AlH(CH3)Cl* → AlHCl* + CH3* on Al/Ir-terminated IrAl(110) | optB88-vdW//rev-vdW-DF2 (remark: the same calculation in rev-vdW-DF2 missed its lab check) | energy of the transition state relative to the gas-phase reactant: -2.12 eV
RhF6* → RhF5* + F* on Rh(111) | r²SCAN+rVV10//rev-vdW-DF2 (remark: the same calculation in rev-vdW-DF2 missed its lab check; the slab's lower magnetic state isn't used) | energy of the transition state relative to the gas-phase reactant: -4.65 eV